r²SCAN predicts that HfCo2Si (P6_3/mmc, #194) has a theoretical density of 10.04 g/cm³, a decomposition energy (negative if stable) of 137 meV per atom, an atomisation energy per atom of 5.62 eV per atom and a N(E_F) of 0.71 per eV per atom.

r²SCAN gives TaSi2 (Fddd, #70) a weighted surface energy γ̄ (Wulff shape) of 1.92 J/m2, a surface area fraction of the dominant form on the equilibrium crystal shape of 41 %, a degree of flatness of the equilibrium particle shape of 1.09, an elongation of the crystal's equilibrium form of 1, a sphericity of the Wulff shape of 0.95 and a formation energy of a 5 nm nanoparticle of -0.206 eV per atom.

r²SCAN+rVV10 gives Sc7C5 (C2/m, #12) a K_0 of 131 GPa.

r²SCAN predicts that Be2(BO3)F (R-3c) has a shear modulus of 57 GPa and a Young's modulus of 149 GPa.